DFT results

DFT-r2SCAN gives PdNi6 (No. 166) (in the unit cell of FeNi6) a mean NN distance of 2.424 Å and an average nearest-neighbor distance at the 12-coordinate Pd site of 2.546 Å.

DFT-r2SCAN predicts that IrAl8 (No. 139) ((110)-plane biaxial strain: -2.25%, cell clamped out of plane) has a mean NN distance of 2.680 Å, a min. Al–1NN distance of 2.668 Å and a longest Al–neighbour distance in the first coordination sphere of 2.856 Å.

DFT-PBEsol predicts that B20 CrGe (No. 198) ((001)-plane biaxial strain: -3%, cell clamped out of plane) has a mean NN distance of 2.337 Å, a min. Ge–1NN distance of 2.337 Å and a longest Ge–neighbour distance in the first coordination sphere of 2.893 Å.

DFT-HSE06 predicts that orthorhombic SrSnO3 (Pnma) (+5.4% shear strain between [001] and [010]) has a mean NN distance of 2.142 Å, a min. Sn–1NN distance of 2.047 Å and a longest Sn–neighbour distance in the first coordination sphere of 2.071 Å.

DFT-r2SCAN gives Al4P3As (R3m) (on the lattice of Ga4P3As) a mean NN distance of 2.371 Å and an average nearest-neighbor distance at the 4-coordinate Al site of 2.384 Å.

DFT-r2SCAN predicts that ordered In0.25Ga0.25Al0.5Sb (No. 16) (applied [010]–[100] shear of +2.25%) has a mean NN distance of 2.831 Å, a min. Al–1NN distance of 2.772 Å and a longest Al–neighbour distance in the first coordination sphere of 3.186 Å.

DFT-PBEsol predicts that PuOs2 (P63/mmc) (+2.25% shear strain between [1-100] and [11-20]) has a mean NN distance of 2.733 Å, a min. Os–1NN distance of 2.548 Å and a longest Os–neighbour distance in the first coordination sphere of 2.729 Å.

DFT-r2SCAN predicts that Ta4VTi5 (P4/mmm) (on the lattice of Ta4VMn5) has a mean NN distance of 2.594 Å and an average distance from the Ti site to the atoms in its nearest-neighbour shell of 2.692 Å.

HSE06+D3 predicts that C2H6Zn (No. 14) (in the unit cell of C2H6Cd) has a mean NN distance of 1.187 Å and an average nearest-neighbor distance at the 2-coordinate Zn site of 1.939 Å.

DFT-PBEsol predicts that TiMoPdSi3 (No. 38) (in the unit cell of TiMoNiSi3) has a mean NN distance of 2.462 Å and an average nearest-neighbor distance at the 6-coordinate Pd site of 2.477 Å.

DFT-PBEsol gives NaAgSe (Cmme) (on the lattice of NaAgS) a mean NN distance of 2.515 Å and an average nearest-neighbor distance at the 2-coordinate Se site of 2.409 Å.

DFT-PBEsol predicts that ordered Cs0.5Rb0.5Br0.5I0.5 (No. 123) (uniaxial strain ∥ [100]: -3%, transverse dimensions constant) has a mean NN distance of 3.600 Å, a min. Cs–1NN distance of 3.600 Å and a longest Cs–neighbour distance in the first coordination sphere of 3.617 Å.

DFT-r2SCAN predicts that ZrGaMg2 (No. 139) (in the unit cell of ZrGaAl2) has a mean NN distance of 2.765 Å and an average nearest-neighbor distance at the 12-coordinate Mg site of 2.924 Å.

DFT-r2SCAN gives Bi2Ir2O7 pyrochlore ((111)-plane biaxial strain: +1.5%, cell clamped out of plane) a mean NN distance of 2.094 Å, a min. Ir–1NN distance of 2.022 Å and a longest Ir–neighbour distance in the first coordination sphere of 2.040 Å.

DFT-r2SCAN gives Ta7Li6 (R-3m) (on the lattice of Ta7Cu6) a mean NN distance of 2.503 Å and an average nearest-neighbor distance at the 12-coordinate Li site of 2.717 Å.

DFT-PBEsol predicts that HfV (Pm-3m) (spins tetrahedral) has a mean NN distance of 2.824 Å.